First-principles data

| compound | space group | functional | result |
|---|---|---|---|
| Mn6Ge2CN | P-4m2 | r2SCAN meta-GGA | Mn 3d electron count per atom (filled states) 5.5; E_F-referenced center of mass of the occupied Mn 3d partial DOS -3.23 eV; Ge 4s electron count per atom (filled states) 1.6; E_F-referenced center of mass of the occupied Ge 4s partial DOS -9.23 eV; Ge 4p electron count per atom (filled states) 3.4; E_F-referenced center of mass of the occupied Ge 4p partial DOS -3.59 eV |
| Hg2NBr | #194 | r²SCAN+rVV10 | V/N 27 A^3/atom |
| Ti3NbC2 | #166 | r2SCAN meta-GGA | σ_abs/V for a small spherical nanoparticle in water at λ = 400–700 nm 17 μm²/μm³; σ_abs/V for a small spherical nanoparticle in water at λ = 700–1350 nm 5.6 μm²/μm³ |
| Ti2Fe5GaB2 | #127 | r2SCAN meta-GGA | nearest-neighbour bond length d(Fe–B) 2.08 Å; nearest-neighbour bond length d(Ti–B) 2.43 Å; nearest-neighbour bond length d(Fe–Ga) 2.46 Å |
| C20H12FeN8Pd | P-1 | HSE06 hybrid DFT | calculated E_gap 2.9 eV |
| Ni3AuBi8 | #148 | r2SCAN meta-GGA | Bi 6p electron count per atom (filled states) 3.2; E_F-referenced center of mass of the occupied Bi 6p partial DOS -2.95 eV |
| CuAl2O4 | #1 | r²SCAN+U | magnetic moment 0.0 μB/atom |
| C15H16Br2Cl2O4V | #13 | r²SCAN+rVV10 | V_zz(V) 6.14 ×10²¹ V/m²; V quadrupolar asymmetry parameter η_Q 0.76; V quadrupolar coupling magnitude 7.72 MHz; highest nuclear quadrupole resonance frequency of vanadium 1.55 MHz; V_zz(Br) 35.2 ×10²¹ V/m²; Br quadrupolar asymmetry parameter η_Q 0.25 |